Sc4FeSeS2 (P2/m); HSE06; volume 18.7 Å³/atom
TiAlB4 (P6/mmm, no. 191), (11-20) plane strained biaxially by +3%; rMS-RPBEl; density of states within about 0.4 eV of the Fermi level 0.212 states/eV per atom
CdGeAl2O5 (P3m1); r2SCAN+rVV10 (remark: doubtful); hole mass (harmonic mean over directions) 1.763 m_e
Fe3As (Pm-3m, no. 221); MACE-MPA-0 (machine-learned potential); bulk modulus 125 GPa
V4AgAuS8 (Cm, no. 8), 1.5 GPa; PBEsol; density of states within about 0.4 eV of the Fermi level 0.579 states/eV per atom
Ta2Nb3Pd (Cmmm, no. 65); PBEsol; lowest optical phonon at the zone centre (negative if imaginary) 105.0 cm⁻¹
In2Al3N3P2 (R3m, no. 160); HSE06 (remark: doubtful: it includes the strain energy of another functional's geometry); energy of formation -0.42 eV/atom
NbMo8 (I4/mmm, no. 139); OFR2; volume 15.7 Å³/atom
Ca2Rh3Zn (R-3m, no. 166); r2SCAN (remark: doubtful: it includes the strain energy of another functional's geometry); energy of formation -0.51 eV/atom
CdNiO2 (Pmmm, no. 47); LDA+U; largest spin moment on one atom 1.673 μB
Zn2Sn2Se3Te (P4mm, no. 99); PBEsol; energy of formation -0.32 eV/atom
NiCo3Si8 (Cmmm); PBEsol; volume 12.6 Å³/atom